{"compound": "LiF", "system": "-1.6% biaxial strain in the (110) plane", "method": "LDA", "total energy per atom referenced to zero strain [meV/atom]": 2.938, "half-trace of the in-plane stress tensor (compression negative) [GPa]": -3.178}
{"compound": "Cu2CdSnTe4", "space_group": "I-42m", "system": "+2.25% uniaxial strain along [100]", "method": "r2SCAN", "total energy per atom referenced to zero strain [meV/atom]": 1.715, "uniaxial stress σ (positive in tension) [GPa]": 0.827}
{"compound": "hexagonal SrIn5", "space_group": "No. 191", "system": "+2.25% shear strain between [11-20] and [0001]", "method": "PET-MAD-S 1.6 (machine-learned potential)", "total energy per atom referenced to zero strain [meV/atom]": 0.832, "shear stress τ [GPa]": 0.409}
{"compound": "monoclinic Cu2B2S3Se", "space_group": "No. 5", "system": "-1% biaxial strain in the (001) plane", "method": "PBEsol", "total energy per atom referenced to zero strain [meV/atom]": 1.906, "half-trace of the in-plane stress tensor (compression negative) [GPa]": -2.139}
{"compound": "Ta5Ru", "space_group": "C2/m", "system": "-1.5% uniaxial strain along [010]", "method": "PET-OMat-S (machine-learned potential)", "total energy per atom referenced to zero strain [meV/atom]": 2.168, "uniaxial stress σ (positive in tension) [GPa]": -2.677}
{"compound": "Sc3Ti3Ru2Al4", "space_group": "I4/mmm", "system": "+4.5% shear strain between [100] and [001]", "method": "PET-MAD-S 1.6 (machine-learned potential)", "total energy per atom referenced to zero strain [meV/atom]": 8.647, "shear stress τ [GPa]": 3.731}
{"compound": "monoclinic ScGaN2", "space_group": "No. 10", "system": "-2.4% biaxial strain in the (100) plane", "method": "PBEsol", "total energy per atom referenced to zero strain [meV/atom]": 17.66, "half-trace of the in-plane stress tensor (compression negative) [GPa]": -11.87}
{"compound": "orthorhombic TiCu3", "space_group": "No. 59", "system": "-3% uniaxial strain along [010]", "method": "PET-OMAD-S (machine-learned potential)", "total energy per atom referenced to zero strain [meV/atom]": 4.228, "uniaxial stress σ (positive in tension) [GPa]": -3.615}
{"compound": "half-Heusler TiPtGe", "space_group": "No. 216", "system": "+0.8% biaxial strain in the (001) plane", "method": "AM05", "total energy per atom referenced to zero strain [meV/atom]": 1.268, "half-trace of the in-plane stress tensor (compression negative) [GPa]": 1.498}
{"compound": "tetragonal AgInS2", "system": "+1% uniaxial strain along [100]", "method": "r2SCAN", "total energy per atom referenced to zero strain [meV/atom]": 0.191, "uniaxial stress σ (positive in tension) [GPa]": 0.253}
{"compound": "tetragonal Al5P4Sb", "space_group": "No. 82", "system": "-4.5% biaxial strain in the (001) plane", "method": "TPSS", "total energy per atom referenced to zero strain [meV/atom]": 36.35, "half-trace of the in-plane stress tensor (compression negative) [GPa]": -6.088}
{"compound": "tetragonal CuAlSnSe4", "space_group": "No. 82", "system": "-2% biaxial strain in the (001) plane", "method": "PBEsol", "total energy per atom referenced to zero strain [meV/atom]": 3.514, "half-trace of the in-plane stress tensor (compression negative) [GPa]": -1.212}
{"compound": "cubic double perovskite Sr2AlNbO6", "system": "+1.6% uniaxial strain along [110], other dimensions held", "method": "PBEsol", "total energy per atom referenced to zero strain [meV/atom]": 3.017, "uniaxial stress σ (positive in tension) [GPa]": 5.078}
{"compound": "γ-CsPbI3", "space_group": "Pnma", "system": "-0.8% uniaxial strain along [100]", "method": "r2SCAN", "total energy per atom referenced to zero strain [meV/atom]": 0.089, "uniaxial stress σ (positive in tension) [GPa]": -0.077}
{"compound": "Sc6WO12", "space_group": "R-3", "system": "+5.4% shear strain between [1-100] and [0001]", "method": "r2SCAN", "total energy per atom referenced to zero strain [meV/atom]": 10.33, "shear stress τ [GPa]": 5.411}
{"compound": "Sr3Sc2O6", "space_group": "I4/mmm", "system": "+2.4% biaxial strain in the (001) plane, other dimensions held", "method": "r2SCAN", "remark": "doubtful: two programs disagree under PBEsol", "total energy per atom referenced to zero strain [meV/atom]": 14.49}